DFT results

We ran mBEEF on HgIn$_{2}$Se$_{2}$ in R$\bar{3}$m and found that its volume is 35.4 Å³ per atom. When GaAl$_{2}$N$_{3}$ in P3m1 (under biaxial strain of -1% in the (0001) plane) is calculated with r2SCAN, the volume is 10.6 Å³ per atom. When ordered Ti$_{0.2}$Zr$_{0.8}$ in R$\bar{3}$m is calculated with MACE-MPA-0 (machine-learned potential), the volume is 22.2 Å³ per atom. We ran SevenNet-0 (machine-learned potential) on Y$_{2}$BiSbTe$_{6}$ in Pm and found that its volume is 33.3 Å³ per atom.